Calculated properties

| formula | space group | case | functional | result |
|---|---|---|---|---|
| HfZrAsP | R3m | - | r2SCAN+SOC | volume 19.1 Å³ per atom |
| Ta3Nb4 | I4/mmm | -1.5% biaxial strain in the (110) plane | HSEsol | computed band gap 0.00 eV |